body-centered cubic Ag | WC | density of states within about 0.2 eV of the Fermi level 0.290 states/eV per atom | mean Fermi velocity 13.59 10⁵ m/s
La-Ag-Zn compound LaAgZn (P-6m2) | vdW-DF | elastic constant C13 37.62 GPa | elastic constant C33 49.69 GPa | elastic constant C44 22.37 GPa | Poisson's ratio (Hill average) 0.316 | longitudinal speed of sound in a polycrystal 3.348 km/s | transverse speed of sound in a polycrystal 1.737 km/s
As1 B1 In1 N1 (P3m1) | LDA | volume 13.9 Å³/atom
Ti3Ru2Al3 (Pmm2), +0.8% uniaxial strain along [100] | PBE | volume 15.1 Å³/atom
Ge1 O4 Sn1 (P2/c), -3.6% (100) biaxial strain, out-of-plane dimension fixed | B3LYP | calculated band gap 4.78 eV
CSi4 (C2) | r2SCAN | calculated smallest direct gap 0.724 eV
half-Heusler LiZnP, -0.5% uniaxial strain parallel to [001] | PBEsol | static permittivity 15.0; vs measured: unstrained LiZnP (zincblende, F-43m): static permittivity 9.6
GaAlAs2 (gallium aluminum arsenide) (Cm), +2% (001) biaxial strain | PBE0@PBE | calculated smallest direct gap 1.956 eV
HfZr3O8 (hafnium zirconium oxide) (I-42m), -0.75% (110) biaxial strain | r2SCAN | mean electron mass 0.83 m_e
MgZn4O5 (magnesium zinc oxide) (Cm), -2% (100) biaxial strain | PBE | volume 12.1 Å³/atom
TaNb2VO10 (Amm2) | PET-OMat-S+D3(BJ) (machine-learned potential) | lowest optical phonon at the zone centre (negative if imaginary) -63.44 cm⁻¹
Cd2HgZn3Te6 (cadmium mercury zinc telluride) (P3m1), 10% unlike-species pairs, P3m1 ordering | MACE-MPA-0 (machine-learned potential) | energy relative to the P3m1 order with 20% unlike pairs 0.472 meV/atom